Formula  Symmetry  Case  Method  Result
lindbergite (MnC2O4·2H2O)  -  (100)-oriented surface  the study of adsorption in HSE06+D4 (starting from r²SCAN's structures)  energy of adsorption of CO from the D4-corrected HSE06 hybrid functional -0.21 eV
AgInS$_{4}$Zr (110)  No. 91  slab: large  the study of adsorption in HSE06+D4 (starting from r²SCAN+rVV10's structures)  energy of adsorption of CO from the D4-corrected HSE06 hybrid functional -0.66 eV
TeZn (100)  No. 136  slab: large  the study of adsorption in HSE06+D4 (starting from r²SCAN+rVV10's structures)  energy of adsorption of CO from the D4-corrected HSE06 hybrid functional -0.22 eV
Br$_{4}$NiZn (110)  No. 63  slab: large  the study of adsorption in HSE06+D4 (starting from r²SCAN+rVV10's structures)  energy of adsorption of CO from the D4-corrected HSE06 hybrid functional -0.10 eV
Mn$_{4}$NiO$_{5}$ (001)  No. 87  slab: large  the study of adsorption in HSE06+D4 (starting from r²SCAN's structures)  energy of adsorption of CO from the D4-corrected HSE06 hybrid functional -0.32 eV
GaNb$_{7}$O$_{12}$ (100)  No. 2  -  the study of adsorption in HSE06+D4 (starting from r²SCAN's structures)  energy of adsorption of CO from the D4-corrected HSE06 hybrid functional -0.67 eV; energy of adsorption of H$_{2}$O from the D4-corrected HSE06 hybrid functional -1.05 eV; HSE06+D4 adsorption energy difference (CO minus H$_{2}$O) 0.38 eV
orthorhombic perovskite CaHfS$_{3}$ (101)  -  slab: large  the study of adsorption in HSE06+D4 (starting from r²SCAN+rVV10's structures)  energy of adsorption of CO from the D4-corrected HSE06 hybrid functional -0.66 eV
La$_{2}$Se$_{3}$ (100)  No. 62  slab: large  the study of adsorption in HSE06+D4 (starting from r²SCAN+rVV10's structures)  energy of adsorption of CO from the D4-corrected HSE06 hybrid functional -0.54 eV